NiPt4 in I4/mmm, tetragonal was studied in PBEsol (remark: doubtful), where its spin polarization ratio near the Fermi energy equals -10.19 %.